Task: estimate the r2SCAN result for ZnAu₂Pd₅ (space group I4/mmm, no. 139).
Answer: ⟨q_Bader⟩(Pd) -0.04 e, ⟨q_Bader⟩(Au) -0.25 e and ⟨q_Bader⟩(Zn) 0.67 e

Q: What does r2SCAN give for Rh₇Cr (space group Fm3̄m, no. 225)?
A: The formation enthalpy is -0.09 eV/atom.

Task: estimate the r2SCAN result for NiCoLa₄ (space group P2₁/m, no. 11).
Answer: formation enthalpy -0.08 eV/atom

Q: What does r2SCAN give for Zr5Ge2Bi2 (space group Cmce)?
A: The stiffness coefficient c11 is 164 GPa, the stiffness coefficient c12 is 80.5 GPa, the stiffness coefficient c13 is 72.0 GPa, the stiffness coefficient c22 is 193 GPa, the stiffness coefficient c23 is 44.9 GPa and the stiffness coefficient c33 is 191 GPa.